r²SCAN+rVV10 run on unsupported 16-cation-layer Hf0.5Zr0.5O2 (011) slab cleaved from the monoclinic P21/c phase, interleaved Hf and Zr atomic planes, adsorbate-free (remark: not checked against measurements) finished: spacing between cation layers 13 and 14 (counted from the face with the higher vacuum level) = 1.494 Å, spacing between cation layers 14 and 15 (counted from the face with the higher vacuum level) = 2.261 Å, spacing between cation layers 15 and 16 (counted from the face with the higher vacuum level) = 1.283 Å